CrWSb₂ (P3̄m1) by DFT (PBEsol) (remark: doubtful: it includes the strain energy of another functional's geometry) -> formation energy from the elements 0.47 eV per atom
Li₂NaAs (Fm3̄m) by DFT (PBE) -> formation energy from the elements -0.60 eV per atom